First-principles data

Compound & Symmetry & Theory & Mass density [g cm⁻³] & E$_{hull}$ (compound itself excluded from the hull) [meV/atom] & E$_{coh}$ [eV/atom] & Electronic density of states at the Fermi level N(E$_{F}$) [per eV per atom] \\
\hline
HfN$_{3}$Y$_{2}$ & P$\bar{3}$m1 & r2SCAN & 8.22 & 9 & 6.80 & 0.18 \\